TiMo₃S₅Se₃ (Cm), neutral point defect S_Mo (site 2 of 3), 24 atoms per supercell, pure elements as reference by rVV10 (remark: doubtful: this method may have relaxed the cell to another structure than the given one) -> formation energy 5.2 eV
K₂TiNbO₆ (P4mm), neutral point defect V_K (site 1 of 2), 30 atoms per supercell, pure elements as reference by hybrid DFT (HSE06) (remark: doubtful: it includes the strain energy of another functional's geometry) -> formation energy 4.5 eV
Pb3SSeTe (P3m1), neutral Te vacancy (site 2 of 2), 36-atom cell, from the pure elements by DFT (LDA) (remark: doubtful: it includes the strain energy of another functional's geometry) -> formation energy 2.3 eV
ordered AlAs₀.₇₅Sb₀.₂₅ (P3m1), neutral point defect As_Sb (site 2 of 2), 64 atoms per supercell, pure elements as reference by MACE-MPA-0+D3(BJ) (machine-learned potential) -> formation energy -0.9 eV
Sr₃Fe₂SnO₉ (P3̄), neutral point defect V_O (next to 2 Fe), 45 atoms per supercell, pure elements as reference by DFT (r2SCAN) -> formation energy 1.0 eV
CaRh₃Ga₂ (P6/mmm), neutral point defect V_Ga, 36 atoms per supercell, pure elements as reference by DFT (PBEsol) -> formation energy 3.1 eV
Y₂VAsO₈ (I4̄m2), neutral point defect Vac_Y (site 1 of 2), 36 atoms per supercell, pure elements as reference by DFT (r2SCAN) -> formation energy 16.9 eV
RuRhGa₂ (P4/mmm), neutral point defect V_Rh, 32 atoms per supercell, pure elements as reference by DFT (r2SCAN) -> formation energy 1.5 eV
Sc₃In₂AlN₆ (P2/m), neutral point defect V_N (next to 2 In and 4 Sc), 24 atoms per supercell, pure elements as reference by BEEF-vdW (remark: doubtful: it includes the strain energy of another functional's geometry) -> formation energy 2.2 eV
PtAu₃ (C2/m), neutral point defect V_Au (site 2 of 3), Pt-rich limit, 32-atom supercell by WC (remark: doubtful: it includes the strain energy of another functional's geometry) -> formation energy 1.6 eV
AgBiW₂O₈ (I4̄), neutral point defect Hᵢ, 24 atoms per supercell, pure elements as reference by DFT (r2SCAN) -> formation energy 1.3 eV
B₃N₂As (P3m1), neutral point defect V_As (site 1 of 2), 48 atoms per supercell, pure elements as reference by DFT (PBEsol) -> formation energy -1.7 eV
Mg₂ZrRh (F4̄3m), neutral point defect V_Rh, 32 atoms per supercell, pure elements as reference by DFT (PBEsol) -> formation energy 3.0 eV
Ti₂TaMo₆ (C2/m), neutral point defect V_Ti, 27 atoms per supercell, pure elements as reference by PET-OMat-S (machine-learned potential) -> formation energy 3.0 eV
ordered W₀.₂₅Mo₀.₇₅SeTe (Pmm2), neutral point defect V_Se (next to 3 Mo), 24 atoms per supercell, pure elements as reference by DFT (LDA) (remark: doubtful: it includes the strain energy of another functional's geometry) -> formation energy 3.4 eV
HfTiZnGa (I4̄m2), neutral point defect Ti_Ga, 32 atoms per supercell, pure elements as reference by AM05 (remark: doubtful: it includes the strain energy of another functional's geometry) -> formation energy 1.4 eV